DFT results

formula & system & functional & remark & result \\
\hline
amorphous WO3 with 4.1 OH per nm² (a model of tungsten's native oxide), carrying the product of O-H* + Ru(EtCp)(dmpd) → O-Ru(EtCp)* + Hdmpd & reaction Ru(EtCp)* + H2 → RuH* + EtCpH, 1.46 nm² cell & HSE06-D3(BJ)//r2SCAN+rVV10 & not checked against measurements; a lower path may exist; one patch of a glass that a learned potential made; the precursor's own reaction is doubtful & activation barrier (from the adsorbed state) 1.27 eV; transition-state energy (relative to the separated reactants) 0.80 eV \\
hydroxylated hexagonal La$_2$O$_3$(0001) slab with a surface OH concentration of 10.0 nm⁻² & reaction MoCl5 → MoCl4* + Cl*, lateral cell area: 1.20 nm² & r2SCAN+rVV10 & this method missed its lab check on barriers; a higher saddle may lie on the way; a lower path may exist; includes a rearrangement of the surface; other bonds change too; the slab has a lower form; the surface has many forms, and lower ones may exist & activation barrier (from the adsorbed state) 0.32 eV \\
bare Ru(0001) & reaction C6H5S* + H2O → PhSH + OH* at a full inhibitor layer of benzenethiol (bound by PhSH → C6H5S* + ½ H2; 1.9 per nm²), 1.57 nm² cell & RPBE//r2SCAN+rVV10 & r2SCAN+rVV10 missed its lab check on layers' densities and losses & activation barrier (from the adsorbed state) 1.34 eV; transition-state energy (relative to the separated reactants) 1.31 eV; reaction energy (from the separated reactants to the adsorbed products) 1.32 eV; reaction energy (from the separated reactants to the separated products) 1.79 eV; reaction energy (from the separated reactants to the separated products, with the surface annealed) 1.62 eV; desorption energy of the gaseous product 0.47 eV \\
2×1 reconstruction of Si(100) with one OH and one H coadsorbed on each dimer and OH at the same end of every dimer in a row & reaction O-H* + Hf(MeCp)2Me(OMe) → O-Hf(MeCp)2(OMe)* + CH4 (Hf(MeCp)2Me(OMe) = methoxo(methyl)bis(methylcyclopentadienyl)hafnium), lateral cell area: 1.18 nm² & optB88-vdW//r2SCAN+rVV10 & r2SCAN+rVV10 missed its lab check on barriers & activation barrier (from the adsorbed state) 0.65 eV; transition-state energy (relative to the separated reactants) -0.58 eV \\
pristine Cu(111) & reaction C7H5O2* → C7H5O* + O* at a full inhibitor layer of benzoic acid (bound by PhCOOH → C7H5O2* + ½ H2; 5.4 per nm²), lateral cell area: 1.48 nm² & rev-vdW-DF2//r2SCAN+rVV10 & r2SCAN+rVV10 missed its lab check on layers' densities and losses; other bonds change too & activation barrier 2.35 eV \\
bare WC(0001), ending in W & reaction Hf(NEtMe)4 → Hf(NEtMe)3* + NEtMe* (Hf(NEtMe)4 = tetrakis(ethylmethylamido)hafnium), 0.88 nm² cell & r2SCAN+rVV10 & this method missed its lab check on barriers; a lower, reacted state exists; crowded by its periodic images & activation barrier (from the adsorbed state) 0.89 eV \\
bare cubic TaN(100), distorted & reaction MoCl5 → MoCl4* + Cl*, 1.54 nm² cell & rev-vdW-DF2//r2SCAN+rVV10 & r2SCAN+rVV10 missed its lab check on barriers; from a constrained structure, not a true saddle; includes a rearrangement of the surface; its electronic state is in doubt; the ideal slab's distortion is peculiar to this cell & activation barrier (from the adsorbed state) 0.47 eV \\
a-HfO$_2$ (6.7 OH/nm²) & reaction O-H* + Si3H8 → O-SiH(SiH3)2* + H2, lateral cell area: 1.19 nm² & optB88-vdW//r2SCAN+rVV10 & r2SCAN+rVV10 missed its lab check on barriers; one patch of a glass that a learned potential made & activation barrier (from the adsorbed state) 1.08 eV; transition-state energy (relative to the separated reactants) 0.20 eV \\
hydroxylated wurtzite ZnO(0001), with 5.6 bridging OH per nm² & reaction RuCp2 → Ru(C5H5)* + C5H5* (RuCp2 = bis(cyclopentadienyl)ruthenium), 1.08 nm² cell & HSE06-D3(BJ)//r2SCAN+rVV10 & r2SCAN+rVV10 missed its lab check on barriers; from a constrained structure, not a true saddle; the polar slab has an unscreened field & activation barrier (from the adsorbed state) 1.45 eV; transition-state energy (relative to the separated reactants) 0.61 eV \\
pristine Co(0001) & reaction RuCp2 → Ru(C5H5)* + C5H5* (RuCp2 = bis(cyclopentadienyl)ruthenium), lateral cell area: 0.84 nm² & r2SCAN+rVV10 & this method missed its lab check on barriers; a higher saddle may lie on the way; crowded by its periodic images; the adsorbed molecule has a nearly broken bond & activation barrier (from the adsorbed state) 0.92 eV \\
amorphous SiO2 with 4.1 OH per nm², carrying the product of O-H* + Ru(acac)2(CO)2 → O-Ru(acac)(CO)2* + Hacac & reaction Ru(acac)(CO)2* + H2 → RuH(CO)2* + Hacac, lateral cell area: 1.45 nm² & r2SCAN+rVV10 & not checked against measurements; one patch of a glass that a learned potential made; the precursor's own reaction is doubtful; the slab has a lower form & activation barrier (from the adsorbed state) 0.85 eV; transition-state energy (relative to the separated reactants) 0.06 eV; reaction energy (from the separated reactants to the adsorbed products) -0.96 eV; reaction energy (from the separated reactants to the separated products) 0.61 eV; reaction energy (from the separated reactants to the separated products, with the surface annealed) 0.45 eV; desorption energy of the gaseous product 1.58 eV \\
β-Si$_3$N$_4$(0001) surface with 6.0 Cl atoms and 6.0 NH groups per nm² & reaction N-H* + RuO4 → N-RuO3(OH)*, lateral cell area: 1.50 nm² & optB88-vdW//r2SCAN+rVV10 & r2SCAN+rVV10 missed its lab check on barriers & activation barrier (from the adsorbed state) 2.98 eV; transition-state energy (relative to the separated reactants) 2.66 eV \\